Calculated properties

cubic LaCu4In (F-43m), -2% biaxial strain parallel to (001) / PET-OMat-S (machine-learned potential) / volume 17 Å³ per atom
orthorhombic Ag3Si (Pmm2) / HISS / calculated band gap 0.0 eV